Simulation summary

## Pd segregant at the coincidence interface between Rh(111) and β-Si3N4(0001), solute coverage 1 atom per 1.56 nm², 25:3 coincidence cell, 30° rotation, Si3N4 strained 2% and 2%
GGA-PBEsol results
remark: not checked against measurements; an idealized interface, with no sites tried inside the Si3N4
segregation energy at the most stable site, relative to a substitutional site in bulk Rh (negative = favorable segregation): -0.51 eV

## gaseous HfI(NMe2), name: (dimethylamido)iodohafnium
G0W0@ωB97X-D3(BJ)//ωB97X-D3(BJ) results
remark: not checked against measurements
negative of the energy of occupied level 1 relative to vacuum, counted from the highest, degenerate levels grouped: 6.6 eV
negative of the energy of occupied level 2 relative to vacuum, counted from the highest, degenerate levels grouped: 9.2 eV
negative of the energy of occupied level 3 relative to vacuum, counted from the highest, degenerate levels grouped: 9.8 eV
negative of the energy of occupied level 4 relative to vacuum, counted from the highest, degenerate levels grouped: 10.7 eV
negative of the energy of occupied level 5 relative to vacuum, counted from the highest, degenerate levels grouped: 12.1 eV
negative of the energy of occupied level 6 relative to vacuum, counted from the highest, degenerate levels grouped: 13.7 eV

## (001)-oriented polar orthorhombic Hf0.5Zr0.5O2 (space group Pca2_1) between short-circuited (110)-oriented tungsten electrodes, 8 cation monolayers, chemically ordered alloy, epitaxially strained bcc W, ideal abrupt monodomain, nonpolar reference cubic fluorite, Ti substituted for the electrode metal in the plane next to the film at the top interface, P pointing toward the bottom, away from the top interface
TASK on r2SCAN+rVV10 geometries results
remark: not checked against measurements
out-of-plane electric field E_film (negative if opposed to the polarization P): 5.5 MV/cm

## Al8Mo3 (C2/m, #12), N(i)-v(Al) pair, V_Al on Wyckoff 4i with nearest neighbor Al at 2.65 Å, β = 101°
RPBE results
remark: not checked against measurements
formation energy relative to the most stable N site in the extreme Al-rich limit, where a native defect has zero formation energy: 2.26 eV
formation energy relative to the most stable N site in the extreme Mo-rich limit, where a native defect has zero formation energy: 1.13 eV
formation energy above that of the most favorable N site, for chemical potentials at the middle of their allowed range: 1.57 eV

## elementary step CH3OH(ads) → CH3O(ads) + H(ads) on Mo(110) at a toluene precoverage of 1.1 nm⁻², cell cross-section 1.75 nm^2
optB88-vdW//rev-vdW-DF2 results
remark: not checked against measurements
ΔE of reaction with adsorbates at infinite separation: -1.61 eV

## bare Pt(111), C atom (in C2H6N; bonded to 3 H and N; one of 2 alike) of the adsorbed product of the step Hf(NMe2)4 → Hf(NMe2)3* + NMe2*, coverage 0.94 per nm²
r2SCAN on r2SCAN+rVV10 geometries results
remark: the program warned about the relaxation's electronic state; the product may have lower forms
net Bader charge of the carbon atom in the ground state: 0.34 e
final-state Bader charge of C, including the core-hole charge: -0.78 e
ΔN_Bader of the adsorbate (core-hole state minus ground state, overestimates charge transfer): 0.62
initial-state ΔBE(C 1s) range across like atoms (max − min): 0.12 eV

## one Hf atom on free-standing monolayer 1H-MoTe2 with two Te vacancies, one in each face and as close as they can be
rev-vdW-DF2 on r2SCAN+rVV10 geometries results
remark: not checked against measurements; the saddle is unconfirmed; leaving the opening costs more; at its deepest site the atom has taken the place of one Mo, which it pushed off
ΔE‡ for passage through the sheet from the most stable site: 0.82 eV

## cleavage of the Si–C bond of Si(OSiH3)2(OH)–CH3, a molecular model of a low-κ organosilicate dielectric, by a pair of HF molecules in water, with 3 extra water molecules treated explicitly, 1 mol L⁻¹ preassembled etchant, via an associative pathway
ωB97M-V/SMD//B3LYP-D4 results
remark: this method missed its lab check
Δ‡G at 25 °C (greatest increase from the reactants or any preceding local minimum): 175.2 kJ/mol
log10 of the per-bond transition state theory rate in s⁻¹ at 25 °C with 1 M preformed etchant complex: -17.9

## an intermediate of the gas-phase ligand exchange Ni(acac)2 + SiCl4 → Ni(acac)Cl + SiCl3OC(CH3)(CHC(CH3)(O)), triplet, with both the old and the new bonds; acac: acetylacetonate
ωB97X-D3(BJ) results
Ni–Cl bond length (additional bond between the reactants): 2.35 Å
MBO(Ni–Cl) for the additional bond between reactants 1 and 2: 0.52
Hirshfeld charge of the first reactant fragment: 0.33 e
spin density summed over the first reactant's atoms: 1.88

## InGaZnO4 (amorphous), Zn atom (bonded to 4 O; 2.53 Å from the defect) at interstitial H (charge +1; as a hydroxyl; nearest metals Ga at 2.3 Å, In at 2.5 Å, Zn at 2.5 Å, In at 2.8 Å and In at 3.4 Å)
r²SCAN results
remark: not checked against measurements; a learned potential made the glass; includes a lasting rearrangement of the glass; without the cell's charged background, about 0.2 eV higher per unit of positive charge; with the core hole its sign may differ
initial-state Zn 1s core-level shift (CLS) from the mean Zn binding energy in the defect-free film: -0.14 eV
change in the atom's initial-state Zn 1s binding energy on introducing the defect: -0.04 eV

## HfO2 (Pca21), interstitial O, net spin 1 μB at charge -1 and 0 μB at charge -2
HSE results
remark: one charge is never the lowest (negative U)
offset ΔQ of the potential energy curve minima for charge states -1 and -2: 3.70 amu^½ Å
maximum displacement of any atom between the q = -1 and q = -2 geometries: 0.29 Å

## bond-breaking step that turns adsorbed CH2CNH into adsorbed CH2CN plus hydrogen adatom on Al/Ru-terminated RuAl(110)
r2SCAN+rVV10//rev-vdW-DF2 results
remark: the same calculation in rev-vdW-DF2 missed its lab check; the slab's lower magnetic state isn't used
energy barrier for the surface reaction from the adsorbed initial state: 1.33 eV
apparent activation energy relative to the gas-phase reactant: -1.52 eV

## β-Si3N4 (P63/m, #176), O(N)-v(N) pair, at N sites with 3 Si neighbors (average 1.73 Å) and 3 Si neighbors (average 1.74 Å), spin moment 0 μB in the 0 charge state and 1 μB in the -1 charge state, with the -1 charge state in a metastable structure
HSE results
remark: such barriers missed their lab check, and real ones can be far lower
nonradiative electron capture barrier in the Marcus approximation, charge state 0 before capture: 0.02 eV

## inward diffusion of C at the Co/Si-terminated CoSi(100) surface, 1.3 C atoms/nm², from its most stable site up to 2.15 Å deep to that 2.15 to 4.3 Å deep
r2SCAN+rVV10 on rescaled rev-vdW-DF2 geometries results
remark: not checked against measurements; the slab may have a lower magnetic state; not the effective barrier, as the route passes a lower minimum that would trap the atom
E_TS − E_IS without zero-point energy: 1.96 eV

## vapor-phase conversion of HfF4 and SiCl(CH3)3 into HfClF3 and SiF(CH3)3 by exchange of ligands
transition-state theory with Eckart tunneling on r2SCAN-D4//ωB97X-D3(BJ) results
remark: not checked against measurements
common logarithm of the high-pressure limiting rate coefficient in cm³ molecule⁻¹ s⁻¹ at 100 °C: -18.9
common logarithm of the high-pressure limiting rate coefficient in cm³ molecule⁻¹ s⁻¹ at 200 °C: -17.9
common logarithm of the high-pressure limiting rate coefficient in cm³ molecule⁻¹ s⁻¹ at 300 °C: -17.3
common logarithm of the high-pressure limiting rate coefficient in cm³ molecule⁻¹ s⁻¹ at 400 °C: -16.8

## 3C-SiC, Si(i) defect, 3C polytype, +2 charge state, S = 1, approximately C_3v symmetry
DD-PBE0 on HSE06 geometries results
remark: such values missed their lab check; the ground state is unsure; the cell is far too small for this state; not corrected for spin contamination; values under 150 MHz may be the supercell's
spin-spin contribution to the zero-field splitting D: 6 MHz
magnitude of the zero-field splitting parameter E (spin-spin contribution only): 0.00 MHz

## ordered PbZr0.5Ti0.5O3 (R3m, #160), Fe(Pb) defect, 3a site, 9-fold coordinated by O, average neighbour distance 2.77 Å, with elemental reservoirs
HSE results
remark: a lower state may be missing; a hybrid suits this metal reservoir poorly; not checked against measurements
defect formation energy at the valence band maximum (q = -1): 3.00 eV

## amorphous Nb2O5, one N2 molecule, at one cell's bottleneck, in a ring of 6 Nb and 6 O atoms, centred 1.72 Å from the nearest atom of the undisturbed glass, closest contact N to O 2.41 Å
r2SCAN+rVV10 results
remark: a learned potential made the glass
jump length across the barrier: 4.2 Å
Δr_max of the glass atoms (initial to final state of the jump): 1.4 Å
activation energy for that single hop out of the shallower well (coarser computational settings): 0.45 eV
hopping barrier for that one jump from its deeper minimum, using coarser settings: 1.70 eV

## θ-Al2O3, N(O)-v(Al) pair, charge +4, at a 3-fold site of O, Cs symmetry, local vibrational mode: the 2nd highest of 3
RPBE at r2SCAN's lattice results
remark: its lab check passed, but had no case like this; the structure may be metastable in r2SCAN
ω_harm (100-site cell, 1 k-point): 1382 1/cm

## (001)-oriented polar orthorhombic ZrO2 (space group Pca2_1) between short-circuited (110)-oriented tungsten electrodes, 8 cation planes thick, bcc W strained to fit the film, abrupt single-domain model, polarization counted from cubic fluorite, with 1 O removed for each outermost cation at its top interface
RPBE on r2SCAN+rVV10 geometries results
remark: not checked against measurements
shift in the average of the top and bottom electron barriers on switching the polarization from down to up: -0.60 eV
energy difference between polarization states (up minus down): 0.47 J m⁻²

## amorphous oxide of In and Ga in the atomic ratio 3:1, O atom (bonded to 3 In and 1 Ga; 3.64 Å from the defect) at interstitial H (charge -1; as H on metal; nearest metals Ga at 1.7 Å, In at 2.0 Å, Ga at 2.6 Å, In at 3.6 Å and Ga at 3.7 Å)
HSE06 on r2SCAN geometries results
remark: such values missed their lab check; a learned potential made the glass; usually not the lowest form at this charge
C_Q (e²qQ/h) of ¹⁷O: 1.69 MHz

## P21/c ZrO2 with N and Cl substituting for 1.56% and 1.56% of the anions respectively, relaxed lattice, Zr32O62NCl simulation cell
r²SCAN results
remark: not checked against measurements
mean electronic dielectric constant: 4.95

## GaAs, Si(As)-Sn(Ga) pair, most favourable atomic arrangement for each defect charge
HSE results
lowest principal value of the force dipole tensor at defect charge q = 0 (positive when it dilates the crystal): 4.1 eV
intermediate eigenvalue of the elastic dipole tensor in charge state 0 (positive for lattice expansion): 4.1 eV
maximum eigenvalue of the elastic dipole tensor P_ij for q = 0 (positive = expansive): 4.4 eV

## α-In2Se3-type monolayer Al2S2Se (S-Al-S-Al-Se, bottom to top), reversed form, fourfold metal above, in the cell of the polar form with fourfold metal below
LDA results
remark: not checked against measurements
total energy minus that of the polar structure: 57.50 meV per 5-atom cell
ΔV (vacuum above minus vacuum below): 2.177 V

## amorphous oxide of In and Zn in the atomic ratio 1:3, Zn atom (bonded to 4 O; 3.99 Å from the defect) at interstitial H (charge +1; as a hydroxyl; nearest metals Zn at 2.3 Å, Zn at 2.4 Å, Zn at 2.5 Å, Zn at 2.8 Å and In at 3.3 Å)
r²SCAN results
remark: not checked against measurements; a learned potential made the glass; includes a lasting rearrangement of the glass; without the cell's charged background, about 0.2 eV higher per unit of positive charge; with the core hole its sign may differ
initial-state Zn 1s core-level shift (CLS) from the mean Zn binding energy in the defect-free film: 0.22 eV
change in the atom's initial-state Zn 1s binding energy on introducing the defect: -0.08 eV

## Zn-site-doped ZnSe (F-43m) with 6.9×10²⁰ Al atoms per cm³ (3.12% of that sublattice), periodically repeated neutral dopants, lattice constants fixed at the undoped r2SCAN values, no SOC
HSE06 on r2SCAN geometries results
remark: this method missed its lab check; the sampled k-points may miss some valleys
absorption-edge blueshift for the pristine host with as many added electrons and a uniform compensating background: 1.273 eV
m*_opt (undoped host + jellium, same electron concentration): 0.364 mₑ
unscreened Drude plasma energy with the dopants replaced by jellium at the same free-electron density: 1.61 eV

## InP, N(P)-H(i) pair, charge 0, spin 1/2, about C3v symmetry, nucleus: In with 4 P at 2.55 to 2.56 Å, 4.07 Å from the atom with the most spin, mean of 3 alike
PBEsol on HSE06 geometries results
remark: the isotropic part lacks core polarization
indium-115 isotropic HFC constant: 168 MHz
axial hyperfine parameter b for indium-115 (with A∥ = a + 2b): 5.94 MHz

## wurtzite AlN (P63mc), Au on Al's site, charge -1, spin 1/2, about C3v symmetry, nucleus: N with 3 Al at 1.81 to 1.84 Å and 1 Au at 2.20 Å, 2.2 Å from the atom with the most spin, mean of 3 alike
r2SCAN on HSE06 geometries results
remark: in a test radical the isotropic part was over 25% off the all-electron value
¹⁴N Fermi contact hyperfine constant: 3.99 MHz
axial part b of the ¹⁴N hyperfine interaction (A∥ = a_iso + 2b): 3.37 MHz

## YF3(010) slab with one more YF3 unit, reaction Y(CH3)* + F* + Al(CH3)3(g) → Y(CH3)2* + AlF(CH3)2(g) at the added Y atom (originally bonded to 6 F), 1.66 nm^2 surface supercell
HSE06-D3(BJ)//r2SCAN+rVV10 results
remark: not checked against measurements
energy of reaction for ligand uptake: 0.86 eV

## Al diffusion along the coincidence interface of Rh(111) with Ti-terminated TiN(111), matched at 16:13 surface cells, rotated by 13.9°, TiN strained by -0.4% and -0.4%
RPBE results
remark: the same calculation in r2SCAN missed its lab check; an idealized interface; metastable, as the host can rebuild around the defect
energy of the Al_Rh–V_Rh pair relative to the most stable Al state there: 1.32 eV

## Ti2AlN (P63/mmc, #194), Ir(N) defect
PBEsol on r2SCAN geometries results
remark: not checked against measurements
Ir impurity formation energy, referenced to bulk Ir and N2: 7.86 eV

## monoclinic (P21/c) Hf0.5Zr0.5O2 with Al on 6.25% of the cation sites and H on 3.12% of the anion sites, stress-free, one quasi-random Hf15Zr15Al2O62H2 cell
GGA-PBEsol results
remark: not checked against measurements
total energy difference with respect to the polar Pca2_1 polymorph: -47.5 meV per formula unit